Calculated properties

According to r²SCAN, Sr_{Na} (site 2 of 2) in Na2LiScCl6 in R3 (substituted fraction x = 1/6) has a substitution energy of -0.57 eV.
At the PBEsol level, Ga substituting for Al in AgZn2AlTe4 in I-42m (1 in 4) shows a substitution energy of 0.29 eV.
At the HSE06 level, Zr substituting for Nb in Nb2C in P-3m1 (1 in 18) (remark: doubtful: it includes the strain energy of another functional's geometry) shows a substitution energy of 0.11 eV.
At the rVV10 level, Sn_{Co} in cobalt(III) chloride (CoCl3) in C2/m (substituted fraction x = 1/8) (remark: doubtful) shows a substitution energy of -0.57 eV.
According to r2SCAN+SOC, Zr_{W} (next to 1 Ge and 9 Si) in W3MoGeSi7 in Imm2 (substituted fraction x = 1/9) (remark: doubtful: it includes the strain energy of another functional's geometry) has a substitution energy of 0.29 eV.
At the optB88-vdW level, In substituting for Zn in MgTiZn2 in P4/mmm (1 in 16) (remark: doubtful: it includes the strain energy of another functional's geometry) shows a substitution energy of 0.29 eV.
At the AM05 level, Pd_{Cu} in BaCu2Al3 in P6/mmm (substituted fraction x = 1/12) (remark: doubtful: it includes the strain energy of another functional's geometry) shows a substitution energy of -1.16 eV.
According to PBEsol, As_{C} in silver tetracyanoborate (AgBC4N4) in P-43m (substituted fraction x = 1/16) has a substitution energy of 2.68 eV.
According to HSE06, C_{B} (site 3 of 3) in Ti2B3 in C2/c (substituted fraction x = 1/30) (remark: doubtful: it includes the strain energy of another functional's geometry) has a substitution energy of 0.55 eV.
At the PBEsol level, Al substituting for Zn (site 2 of 2) in MgZnO2 in C222 (1 in 12) shows a substitution energy of -2.65 eV.
At the MS-B86bl level, Zn_{Ga} (site 2 of 3) in La2IrPt3Ga4 in C222 (substituted fraction x = 1/12) (remark: doubtful: it includes the strain energy of another functional's geometry) shows a substitution energy of 0.59 eV.
According to r²SCAN, Al_{Cu} in stannite copper zinc germanium selenide in I-42m (substituted fraction x = 1/10) has a substitution energy of 0.05 eV.
According to AM05, Pb substituting for Si (site 5 of 5) in Si5GeSn4 in C2 (1 in 15) (remark: doubtful: it includes the strain energy of another functional's geometry) has a substitution energy of 0.49 eV.
According to mBEEF, Cd substituting for Hg in AgHg2InTe4 in I-42m (1 in 8) (remark: doubtful: it includes the strain energy of another functional's geometry) has a substitution energy of -0.57 eV.
At the r²SCAN level, In_{Ti} in TiSnS4 in I-4 (substituted fraction x = 1/5) shows a substitution energy of 3.36 eV.
According to r²SCAN, Al_{Ge} in CaYAuGe in F-43m (substituted fraction x = 1/8) has a substitution energy of 0.70 eV.
At the PBEsol level, Nb_{Zr} in Zr2Rh2Ag in P4/mbm (substituted fraction x = 1/12) shows a substitution energy of 1.06 eV.
At the PBEsol level, Sn substituting for Ga in Co7Ga in Fm-3m (1 in 4) shows a substitution energy of 1.00 eV.
At the HSE06 level, Zn substituting for Cu in Sc3Cu3SiGe2 in P31m (1 in 9) shows a substitution energy of 0.32 eV.
According to PET-OMAD-S (machine-learned potential), W_{Au} in fluorite-type AuIn2 (substituted fraction x = 1/8) has a substitution energy of 3.36 eV.
According to r2SCAN+SOC, Ag_{Ir} (14-fold site) in Sc2Ir5P2 in P4/mmm (substituted fraction x = 1/20) (remark: doubtful: it includes the strain energy of another functional's geometry) has a substitution energy of 0.54 eV.
According to r2SCAN+SOC, Mg substituting for Ga (next to 3 N) in Ga4N3As in Cm (1 in 16) (remark: doubtful: it includes the strain energy of another functional's geometry) has a substitution energy of -0.66 eV.
According to r²SCAN, In substituting for Cd in Yb2CdS4 in I41/amd (1 in 4) has a substitution energy of -1.07 eV.
At the SCAN level, Mg substituting for Ge (4-fold site) in Al6Ge5 in R-3c (1 in 20) (remark: doubtful: it includes the strain energy of another functional's geometry) shows a substitution energy of 1.74 eV.
According to r2SCAN+D3(BJ), Nb substituting for Ga in hexagonal GaTe in P63/mmc (1 in 16) (remark: doubtful: a missing or small moment may come from starting with too little spin, or none) has a substitution energy of 2.66 eV.
At the HSE06 level, Si_{As} in MnPd5As in P4/mmm (substituted fraction x = 1/4) shows a substitution energy of -0.55 eV.
According to r²SCAN, Al substituting for Si in Sc3SiC in Pm-3m (1 in 7) has a substitution energy of 0.25 eV.
At the HSE06 level, S_{O} (next to 1 Ti and 3 Zn) in tetragonal zinc orthotitanate (substituted fraction x = 1/16) shows a substitution energy of 2.86 eV.
At the PBEsol level, N substituting for O (site 1 of 3) in Rb2NaMnO4 in P21/m (1 in 16) shows a substitution energy of 3.29 eV.
According to PET-OMat-S (machine-learned potential), Al_{Zn} in Nb2CuZn3 in P6_3/mmc (substituted fraction x = 1/18) has a substitution energy of -0.70 eV.
According to PET-OMat-S (machine-learned potential), In_{Ge} (site 1 of 2) in GeSi3 in P-4m2 (substituted fraction x = 1/12) has a substitution energy of 1.20 eV.
At the PET-OMAD-S (machine-learned potential) level, As_{S} (site 3 of 3) in Pb4S3Se in Cmmm (substituted fraction x = 1/12) shows a substitution energy of 1.35 eV.